crystal	symmetry	functional	volume [Å³/atom]
MoTa4NbC6	P3m1	r2SCAN	11.0